Simulation summary

| crystal | symmetry | case | theory | remark | result |
|---|---|---|---|---|---|
| bare TiN(100) | - | Cl atom (bonded to Mo) of intact adsorbed MoCl5, coverage 0.86 per nm² | r²SCAN on r²SCAN+rVV10 geometries | may be in another magnetic state; a charge-transfer final state, so the main line may lie higher | Bader charge of Cl with the core hole (hole charge included) 0.02 e; Bader electrons gained by the adsorbate upon core-hole creation (overestimates the charge transfer) 0.77 |
| wurtzite GaN with Sr on 8.33% of the cation sites and Zr on 8.33% of the cation sites | - | stress-free, one quasi-random Ga40Sr4Zr4N48 cell | r²SCAN+rVV10 | - | effective coordination number of N 3.7; mean bond length at N sites 1.970 Å |
| low-cristobalite SiO2(101) surface with 4.9 F per 100 Å² | - | etch step (*O)3SiF + HF(g) → (*O)2SiF2 + *OH (HF breaking the Si-O back bond), computational cell spanning 1.63 nm² in the surface plane | r²SCAN+rVV10 | - | calculated gap between the highest occupied and lowest unoccupied levels of the thin slab before reaction, including surface states 7.07 eV; calculated thin-slab bandgap (transition state, surface states included) 6.92 eV; calculated electronic gap of the thin slab model with surface-bound products, counting surface states 7.04 eV |
| gas-phase reaction Ru(chd)(CO)2 + SiH3NHSiH3 → RuH(N(SiH3)2)(chd)(CO)2 | - | second reactant: a molecular model of an imide bridge; surface modeled: silicon nitride; chd: 1,3-cyclohexadiene | transition-state theory with Eckart tunneling on PW6B95-D3(BJ)//ωB97X-D3(BJ) | not checked against measurements; part of the path wasn't followed, so the barrier may be higher | log10 of the bimolecular rate constant in cm³/(molecule·s) at 100 °C (high-pressure limit) -25.7; log10 of the bimolecular rate constant in cm³/(molecule·s) at 200 °C (high-pressure limit) -23.7; log10 of the bimolecular rate constant in cm³/(molecule·s) at 300 °C (high-pressure limit) -22.4; log10 of the bimolecular rate constant in cm³/(molecule·s) at 400 °C (high-pressure limit) -21.4 |
| rutile SnO2 | - | gallium dopant on a tin site, charge 0, spin 1/2, about C2v symmetry, nucleus: Sn with 6 O at 2.05 to 2.09 Å, 4.75 Å from the atom with the most spin | r²SCAN on HSE06 geometries | - | ∫(ρ↑ − ρ↓) dV over the atom's Voronoi cell -0.001 electrons |
| binding of neutral C4H7NO4 to [Ti(OH)4(H2O)2] in water yielding [Ti(C4H5NO4)(OH)2(H2O)] and 3 H2O | - | ligand, in any protonation state: iminodiacetate | r²SCAN-D4/SMD//B3LYP-D4 with 12 explicit outer waters | not checked against measurements, and ωB97M-V/SMD's mean absolute error on binding constants is 1.8 log units | decadic logarithm of Keq at 25 °C 12.2 |
| 4H-SiC/SiO2 heterostructure formed on the polar faces | - | Si atom (bonded to 4 O at 1.61 to 1.65 Å; 1.5 Å into the amorphous SiO2 from the interface at the C face (000-1) of 4H-SiC) in a stack | r²SCAN ΔSCF on HSE06 geometries | atoms' shifts narrowly missed their lab check; one small model of the interface; the frozen core made Si's shifts 12% too large in test molecules; includes this model's interface dipole | EB − ⟨EB⟩ for Si 2p (average taken inside the 4H-SiC) 2.31 eV |
| Ru in place of one Al atom 4.4 Å below the Al/Ir-terminated IrAl(110) surface | - | - | r²SCAN+rVV10 on rescaled rev-vdW-DF2 geometries | the same calculation in rev-vdW-DF2 missed its lab check on pure metals | E_f(Ru_Al) with respect to solid Ru and Al 4.42 eV |
| gas-phase reaction GaMe2(dmp) → GaMe2 + dmp | - | dmp: 3-dimethylaminopropyl | a collision-limit estimate on ωB97M(2)//PBE0-D3(BJ) | not checked against measurements | upper-bound log10 k(p→∞) at 200 °C, with k in s⁻¹ -21.4; upper-bound log10 k(p→∞) at 300 °C, with k in s⁻¹ -14.0; upper-bound log10 k(p→∞) at 400 °C, with k in s⁻¹ -8.8 |
| Al3Sc | No. 221 | ordered fcc (L1_2), tensile axis ∥ [100], σij = 0 except for the axial component | DFT (r2SCAN) | - | true stress at 1% elongation 1.91 GPa; true stress at 2.5% elongation 4.61 GPa; true stress at 5% elongation 8.56 GPa; true stress at 7.5% elongation 11.7 GPa; true stress at 10% elongation 14.0 GPa; true stress at 12.5% elongation 15.1 GPa |
| Ru self-diffusion along the Σ7 (21-30)[0001] symmetric tilt grain boundary in hcp Ru | - | - | RPBE | the same calculation in r2SCAN missed its lab check | Ru vacancy formation energy 1.16 eV; self-interstitial formation energy in Ru 1.29 eV |
| wurtzite-type Zn0.67Mg0.33O containing La at 12.5% of cation sites and charge-balancing cation vacancies at 6.25% of cation sites | - | zero external stress, random alloy modelled by one Zn23Mg16La6O48 SQS | r²SCAN+rVV10 | - | average Z*_Born(Zn) for directions perpendicular to c 2.00 e; mean Born effective charge of zinc parallel to the c axis 2.03 e; average Z*_Born(Mg) for directions perpendicular to c 1.92 e; mean Born effective charge of magnesium parallel to the c axis 2.04 e; average Z*_Born(La) for directions perpendicular to c 3.89 e; mean Born effective charge of lanthanum parallel to the c axis 3.86 e |
| am-InGaZnO4 | - | O atom (of a hydroxyl; neighbours In at 2.23 Å (which has 5 O), In at 2.28 Å (6 O), In at 2.52 Å (6 O); H at 0.974 Å; 0.97 Å from the defect) at interstitial H (charge +1; as a hydroxyl; nearest metals In at 2.4 Å, In at 2.6 Å, Ga at 2.9 Å, In at 3.0 Å and Ga at 3.1 Å), spectral broadening 1 eV, measured ZnO peak used as the energy calibration standard | r²SCAN with a full core hole | such values missed their lab check; a learned potential made the glass | photon energy at which the O K-edge absorption cross section first reaches 0.25 Mb 533.45 eV; center of gravity of the O K-edge absorption from 528 to 548 eV 539.01 eV; photon energy of the 1st of 2 absorption maxima at the oxygen K edge 535.7 eV; hν at the 2nd of 2 O K-edge absorption maxima 540.5 eV |
| Ne + P system (two neutral atoms in free space) | - | lowest state found, E(AB) − E(A) − E(B) | scalar-relativistic MP2 | not checked against measurements | interatomic potential energy U(r) at r = 2.4 Å 0.466 eV; interatomic potential energy U(r) at r = 2.6 Å 0.235 eV; interatomic potential energy U(r) at r = 2.8 Å 0.114 eV; interatomic potential energy U(r) at r = 3 Å 0.052 eV |
| fluorine-terminated m-ZrO2(-111) with a F surface density of 18.0 nm⁻² | - | reaction Zr* + 4 F* + 2 Sn(acac)2(g) → Zr vacancy + ZrF2(acac)2(g) + 2 SnF(acac)(g) at a top Zr atom (originally bonded to already come out onto the surface, 6.4 Å from its site, and has 6 F), 1.33 nm² cell of a rebuilt version of the surface | r²SCAN+rVV10 | this method missed its lab check on which materials etch; the surface has many rebuilt forms, and lower ones may exist; the surface is metastable, as it has a lower form | energy of the overall reaction per atom removed 1.64 eV |
| gas-phase dissociative ionization e⁻ + mmp → Me2CO + CH2OMe⁺ + 2 e⁻ | - | parent molecule: 1-methoxy-2-methyl-2-propoxyl radical | CCSD(T)//ωB97X-D3(BJ) | not checked against measurements | Eth (thermochemical, 0 K) 6.92 eV |